- ZnSnO<sub>3</sub> (zinc metastannate) (C2/m), (100) face, 19.0 Å thick: DFT (PBE) electron affinity χ 5.51 eV
- CsRbPtCl6 (F-43m), (110) surface, 3.7 Å film: DFT (PBE) electron affinity χ 4.33 eV
- MgCdTe<sub>2</sub> (11-20) surface (R3m), 7.0 Å thick: HSE06@PBE electron affinity χ 3.42 eV
- Mo4Se5STe2, sheet: LAK (remark: doubtful) electron affinity χ 3.79 eV
- GaAlPSb (R3m), (11-20) surface, 4.1 Å film: DFT (PBEsol) electron affinity χ 3.74 eV
- Cs<sub>2</sub>SnBr<sub>2</sub>I<sub>4</sub> (110) surface (Imm2), 6.9 Å thick: HSE06@PBE electron affinity χ 4.77 eV
- half-Heusler lithium zinc phosphide (110) surface, 18.3 Å thick: r2SCAN+D3(BJ) electron affinity χ 2.78 eV
- InTe (indium monotelluride) (C2/m), (110) face, 16.6 Å thick: DFT (r2SCAN) electron affinity χ 5.02 eV
- HInO<sub>2</sub> (100) surface (Pmn2<sub>1</sub>), 8.2 Å thick: HSE06@PBE electron affinity χ 4.36 eV
- Mo2S3Se (P21/m), sheet, 1 layer: r2SCAN+D3(BJ) (remark: doubtful) electron affinity χ 4.44 eV
- magnesium metagermanate ilmenite (0001) surface, 18.3 Å thick: HSEsol electron affinity χ 1.62 eV
- Cd<sub>2</sub>Hg<sub>3</sub>Se<sub>2</sub>Te<sub>3</sub> (100) surface (Imm2), 9.0 Å thick: DFT (PBE) electron affinity χ 4.10 eV